First-principles data

According to r2SCAN ΔSCF on r2SCAN+rVV10 geometries, a C atom (in C2H6N; bonded to 3 H and N; C-N 1.46 Å) of the adsorbed product of the step SiMe3(NMe2) → SiMe3* + NMe2* on Ru(0001)-p(2×2)-O (θ = 1/4, hcp sites) (adsorbed at a surface density of 0.99 × 10¹⁴ per cm²) (remark: its lab check passed, but had no case like this; the product may have lower forms) has a core-level C 1s binding energy (from the Fermi level, calibrated to one measured line) of 285.32 eV.
At the r2SCAN ΔSCF on r2SCAN+rVV10 geometries level, a C atom (bonded to H and 2 C, and to Mo of the surface; C-C 1.43 to 1.46 Å, C-surface Mo 2.25 Å; one of 2 alike) of intact adsorbed benzotriazole on bare Mo(110) (coverage 0.89 per nm²) (remark: its lab check passed, but had no case like this) shows a core-level C 1s binding energy (from the Fermi level, calibrated to one measured line) of 284.15 eV.
At the r2SCAN ΔSCF on r2SCAN+rVV10 geometries level, a C atom (bonded to 2 H, C and P) of intact adsorbed BuPO3H2 on dehydrated a-SiO2 (strained, exposed Si sites, 1.4 free OH nm⁻²) (adsorbed at a surface density of 0.69 × 10¹⁴ per cm²) (remark: its lab check passed, but had no case like this; one small patch, and a learned potential made the glass; the surface is metastable, as it has a lower form; at best metastable, as a reacted form is lower) shows a core-level C 1s binding energy (from the vacuum level of the adsorbate-free surface, calibrated to one measured line) of 291.88 eV.
At the HSE06 ΔSCF on r2SCAN+rVV10 geometries level, a C atom (bonded to 3 H and C) of intact adsorbed EtCOOH on amorphous Al2O3 with a surface OH density of 7.2 nm⁻² (adsorbed at a surface density of 0.90 × 10¹⁴ per cm²) (remark: one small patch, and a learned potential made the glass; the surface is metastable, as it has a lower form) shows a core-level C 1s binding energy (from the vacuum level of the adsorbate-free surface, calibrated to one measured line) of 290.60 eV.
At the RPBE ΔSCF on r2SCAN+rVV10 geometries level, a C atom (bonded to 3 C) of intact adsorbed benzaldehyde on TiN(111) with a mixed O/OH termination (O:OH = 2:1) filling all sites of the next N layer (adsorbed at a surface density of 1.08 × 10¹⁴ per cm²) (remark: its lab check passed, but had no case like this; an idealized termination; a bond of the surface opens) shows a core-level C 1s binding energy (from the Fermi level, calibrated to one measured line) of 284.70 eV.
At the r2SCAN ΔSCF on r2SCAN+rVV10 geometries level, a C atom (bonded to H, O and 2 C) of intact adsorbed AlMe2(OiPr) on bare, unpassivated amorphous InGaZnO4 (adsorbed at a surface density of 0.86 × 10¹⁴ per cm²) (remark: its lab check passed, but had no case like this; one small patch, and a learned potential made the glass) shows a core-level C 1s binding energy (from the vacuum level of the adsorbate-free surface, calibrated to one measured line) of 292.03 eV.
At the HSE06 ΔSCF on r2SCAN+rVV10 geometries level, a C atom (in C2H5; bonded to 2 H and C, and to Si of the surface) of reacted AlEt3 (split into C4H10Al (on Ge) and C2H5 (on Si)) on H:Si0.5Ge0.5(100)-(2×1) with both atoms of every dimer singly H-terminated (adsorbed at a surface density of 0.82 × 10¹⁴ per cm²) (remark: its lab check passed, but had no case like this; one random arrangement of the alloy; other products may be lower) shows a core-level C 1s binding energy (from the vacuum level of the adsorbate-free surface, calibrated to one measured line) of 289.51 eV.
At the r2SCAN ΔSCF on r2SCAN+rVV10 geometries level, a C atom (in C9H24HfN3; bonded to 3 H and N; one of 3 alike) of the adsorbed product of the step O-H* + Hf(NEtMe)4 → O-Hf(NEtMe)3* + HNEtMe on monoclinic HfO2(001) hydroxylated to 7.6 bridged OH groups/nm² (adsorbed at a surface density of 0.95 × 10¹⁴ per cm²) (remark: its lab check passed, but had no case like this; the product may have lower forms) shows a core-level C 1s binding energy (from the vacuum level of the adsorbate-free surface, calibrated to one measured line) of 290.10 eV.
At the r2SCAN ΔSCF on r2SCAN+rVV10 geometries level, a C atom (bonded to 3 C and Pt) of intact adsorbed Pt(MeCp)Me3 on Ir(111)-(2×2)-O (θ = 1/4, fcc sites) (adsorbed at a surface density of 0.98 × 10¹⁴ per cm²) (remark: its lab check passed, but had no case like this) shows a core-level C 1s binding energy (from the Fermi level, calibrated to one measured line) of 284.73 eV.
At the HSE06 ΔSCF on r2SCAN+rVV10 geometries level, a C atom (in a molecule with no bond to the surface; bonded to 3 H and C) of intact adsorbed EtOH on silicon (100) surface (2×1) whose dimers each carry one hydrogen atom and one OH group, with all the groups on the same side of the row (adsorbed at a surface density of 0.85 × 10¹⁴ per cm²) shows a core-level C 1s binding energy (from the vacuum level of the adsorbate-free surface, calibrated to one measured line) of 289.52 eV.
According to r2SCAN ΔSCF on r2SCAN+rVV10 geometries, a C atom (in C2H6In; bonded to 3 H and In, and to Ti of the surface) of reacted InMe3 (split into C2H6In (on Si and Ti) and CH3 (on Si)) on clean C54-TiSi2(001) (adsorbed at a surface density of 0.64 × 10¹⁴ per cm²) (remark: its lab check passed, but had no case like this; the thin slab distorts; the surface is metastable, as it has a lower form; other products may be lower) has a core-level C 1s binding energy (from the Fermi level, calibrated to one measured line) of 283.94 eV.